Calculated properties

GeSbGaTe4, two-dimensional (2D) nanosheet
functional: r²SCAN
remark: doubtful
ionization potential: 4.70 eV

Hf3TiS8, sheet
functional: r²SCAN
ionization potential: 6.59 eV

Mo2S2SeTe, two-dimensional (2D) nanosheet, +2.4% biaxial strain in its plane
functional: r²SCAN
remark: doubtful
ionization potential: 5.78 eV

NbSe2Cl2, sheet, +2% uniaxial strain in its plane, at right angles to a shortest lattice vector
functional: HSE
ionization potential: 5.89 eV